Simulation summary

Nb3Ti2N5 (P-6m2), Hf_Ti, 25% Hf doping by DFT-PBE => density of states within about 0.4 eV of the Fermi level 0.421 states/eV per atom
Sn6Nb6Y (P6/mmm), Al_Sn (site 2 of 3), 16.7% Al doping by DFT (r2SCAN) => density of states within about 0.4 eV of the Fermi level 0.449 states/eV per atom
NiTiHf2Si4 (Pm) by DFT (r2SCAN) => density of states within about 0.4 eV of the Fermi level 0.493 states/eV per atom, energy of mixing from Ti3NiSi4 and Hf3NiSi4 in the Pm structure 11.04 meV/atom
Zn3Ti3N (Fd-3m) by MS2 => density of states within about 0.4 eV of the Fermi level 0.672 states/eV per atom
TiTa3C4 (Cmmm), neutral V_Ta (site 1 of 2), 32-site supercell by DFT (r2SCAN) => density of states within about 0.4 eV of the Fermi level 0.222 states/eV per atom
Sc2CN (P4/mmm) by optB88-vdW => density of states within about 0.4 eV of the Fermi level 0.440 states/eV per atom, energy of mixing from ScN and ScC in the Fm-3m structure 33.04 meV/atom
Mo6SnS8 (R-3), Se substituting for S (3-fold site), 6.25% Se by GFN1-xTB (tight binding) => density of states within about 0.4 eV of the Fermi level 0.602 states/eV per atom
Pt2Th (Fd-3m), Lu_Th, sublattice concentration 1/8 by DFT-PBEsol => density of states within about 0.4 eV of the Fermi level 0.657 states/eV per atom